Simulation summary

r²SCAN run on Zn2SnO4 (P4122) with H on 1.56% of the O sites (7.7×10²⁰ cm⁻³), periodic array of neutral dopants, site beside 3 Zn and 1 Sn, at the undoped r2SCAN lattice, site symmetry 1, no spin-orbit coupling (remark: the same calculation in HSE06 missed its lab check) finished: c-axis optical effective mass of the undoped host at the same electron density in the rigid-band approximation = 0.403 m_0, free-carrier optical mass for light polarized perpendicular to c (rigid-band host, equal electron concentration) = 0.397 m_0
TASK on r2SCAN geometries run on P63mc phase of GaN incorporating 2.7×10²¹ Zr atoms per cm³ in place of 6.25% of its Ga atoms, neutral dopants in a periodic supercell, undoped r2SCAN lattice parameters, without SOC (remark: the same calculation in HSE06 missed its lab check; dopant states pin the Fermi level, so the carrier count is an estimate) finished: c-axis optical effective mass of the undoped host at the same electron density in the rigid-band approximation = 0.448 m_0, free-carrier optical mass for light polarized perpendicular to c (rigid-band host, equal electron concentration) = 0.509 m_0
TASK on r2SCAN geometries run on InAlP2, P-4m2 phase, with 6.25% of P replaced by Si (1.4 × 10^21 cm^-3), atomically ordered alloy, neutral dopants on a regular lattice, r2SCAN cell of the dopant-free crystal, SOC off (remark: the same calculation in HSE06 missed its lab check) finished: conductivity effective mass along c for the undoped host with rigid bands at the same hole concentration = 0.706 m_0, rigid-band in-plane (⊥ c) optical effective mass of the undoped host at the same hole density = 0.662 m_0
r²SCAN run on InN:S (P6₃mc) with [S] = 8.9×10²⁰ cm⁻³ (2.78% of N sites), neutral dopants in a periodic supercell, undoped r2SCAN lattice parameters, without SOC (remark: the same calculation in HSE06 missed its lab check) finished: c-axis optical effective mass of the undoped host at the same electron density in the rigid-band approximation = 0.402 m_0, free-carrier optical mass for light polarized perpendicular to c (rigid-band host, equal electron concentration) = 0.440 m_0